| Compound | Symmetry | Theory | Formation enthalpy [eV/atom] |
|---|---|---|---|
| Sc₃SnN | Pm-3m, cubic | DFT (r2SCAN) | -1.3 |
| Ba₂BiHgO₆ | Fm-3m, cubic | r2SCAN+rVV10 | -1.7 |